When Bi4Se2S (R-3m) (at 3 GPa) is calculated with LDA (remark: without LO-TO splitting), the highest zone-center phonon frequency is 222 cm-1.